## reaction MoCp2Cl2* + SiH3* → MoCp2Cl* + SiH3Cl* on Mo(110)
rev-vdW-DF2 results
remark: this method puts whole depositions too far uphill
reaction energy with each species adsorbed separately: -2.30 eV

## the reaction CHC* → CH* + C* on Ru(10-11)
r2SCAN+rVV10//rev-vdW-DF2 results
remark: not checked against measurements
reaction energy with each species adsorbed separately: -1.20 eV

## amorphous SiO2 with 4.1 OH per nm², reaction O-H* + MoCl5 → O-MoCl4* + HCl, 1.45 nm² cell
HSE06-D3(BJ)//r2SCAN+rVV10 results
remark: not checked against measurements; one patch of a glass that a learned potential made; the slab has a lower form
final-state energy with products adsorbed, relative to reactants at infinite separation: -0.71 eV
energy of the separated products relative to the separated reactants: -0.35 eV
E(separated products) − E(separated reactants), with the surface annealed: -0.62 eV
E_des of the gaseous product: 0.37 eV